Computed values

At the r2SCAN level, BaPbSn2O6 (P4/mmm) (-0.5% uniaxial strain along [001]) shows an average electron effective mass of 0.25 m_e.
At the optB88-vdW level, GaN$_2$Sc (P3m1, no. 156) shows an average volume per atom of 13.2 A^3/atom.